Calculated properties

Nb$_{2}$MoGa$_{2}$ in P4/mbm / r2SCAN / Nb 4d partial density of states at the Fermi level per eV per Nb atom: 0.43 / Mo 4d partial density of states at the Fermi level per eV per Mo atom: 0.54 / Ga 4s partial density of states at the Fermi level per eV per Ga atom: 0.004 / Ga 4p partial density of states at the Fermi level per eV per Ga atom: 0.062
Ti2Sn(PO4)3 in R-3c / r2SCAN+U / distance to the convex hull: 24 meV per atom / D$_{calc}$: 3.46 g/cc / formation enthalpy with spin-orbit coupling: -2.653 eV/atom
Y3Ir2PtZn3 in P-62m / r2SCAN / DOS at E$_{F}$ with SOC: 0.56 per eV per atom / cohesive energy including spin-orbit coupling: 4.65 eV/atom
Ra$_{2}$YbBiO$_{6}$ in Fm$\bar{3}$m / r2SCAN / avg. Bader vol. (Ra): 25.9 Å3 / avg. Bader vol. (Yb): 11.8 Å3 / avg. Bader vol. (Bi): 12.2 Å3 / avg. Bader vol. (O): 14.2 Å3
K$_{5}$HF$_{4}$ in R$\bar{3}$m / HSE06 / calculated smallest direct band-gap energy E$_{g}$,dir: 5.78 eV / calculated E$_{g}$ (with SOC): 4.64 eV
MgMnSi$_{4}$O$_{10}$ in P4/ncc / r2SCAN+U / m$_{e}$*: 0.66 m₀
VN3S2Cl2 in P-1 / r2SCAN+rVV10 / electron DOS effective mass: 11 m₀ / 300 K effective density of conduction-band states N$_{C}$: 9.3e+20 cm⁻³ / energy difference between the first and second conduction bands: 0.00 eV / m$_{h}$*: 4.0 m₀ / hole DOS effective mass: 5.4 m₀ / N$_{v}$ at room temperature: 3.1e+20 cm⁻³
tyrrellite (CuCo$_{2}$Se$_{4}$) / r2SCAN / rigidity modulus: 38.1 GPa / elastic modulus: 102 GPa / Poisson's ratio σ: 0.33 / D$_{calc}$: 6.70 g/cc / K: 102 GPa / universal anisotropy index (5G_V/G$_{R}$ + K$_{V}$/K$_{R}$ − 6): 0.02
Y$_{2}$Pd$_{5}$Ga$_{4}$ in Fmmm / r2SCAN / 4d orbital population per Y atom (occupied states): 1.8 / centre of gravity of the occupied Y 4d states with respect to the Fermi energy: -2.65 eV / 4d orbital population per Pd atom (occupied states): 9.2 / centre of gravity of the occupied Pd 4d states with respect to the Fermi energy: -3.69 eV / 4s orbital population per Ga atom (occupied states): 1.2 / centre of gravity of the occupied Ga 4s states with respect to the Fermi energy: -7.03 eV
RbKOsCl$_{6}$ in P312 / r2SCAN+rVV10 / shortest Os–Cl bond length: 2.34 Å / shortest K–Cl bond length: 3.06 Å / shortest Rb–Cl bond length: 3.25 Å
Y$_{3}$Mg$_{3}$Rh$_{2}$Ag in P$\bar{6}$2m / r2SCAN / product of resistivity and electron mean free path along the least favourable axis: 31.5 ×10⁻¹⁶ Ω m²
Sr$_{6}$PdAu in R$\bar{3}$ / r2SCAN / magnetization: 0.009 T / P(E$_{F}$): 5 %
RbKUCl$_{6}$ in P$\bar{3}$1c / r2SCAN+U shifted to the HSE06 gap / ordinary-ray index of refraction at a wavelength of 589 nm: 1.61 / RI at 589 nm (along c): 1.60
MgIrIn$_{4}$ in I4/mcm / r2SCAN / free-carrier plasma frequency: 3.90 eV / square root of the mean-square Fermi velocity: 5.53 ×10⁵ m/s / electrical resistivity times electron MFP: 19.4 ×10⁻¹⁶ Ω m² / ħω_p,min: 3.69 eV / ħω_p (max): 4.29 eV / electrical resistivity times electron mean free path (ρ·λ) for transport along the best axis: 16.8 ×10⁻¹⁶ Ω m²
Ca$_{6}$Au$_{5}$In in Cmmm / r2SCAN / 5d orbital population per Au atom (occupied states): 9.8 / centre of gravity of the occupied Au 5d states with respect to the Fermi energy: -4.59 eV / 5s orbital population per In atom (occupied states): 1.6 / centre of gravity of the occupied In 5s states with respect to the Fermi energy: -5.33 eV / 5p orbital population per In atom (occupied states): 3.3 / centre of gravity of the occupied In 5p states with respect to the Fermi energy: -1.46 eV
SrMg$_{3}$Ag in P2$_{1}$/m / r2SCAN (remark: elastically unstable) / D$_{calc}$: 3.41 g/cc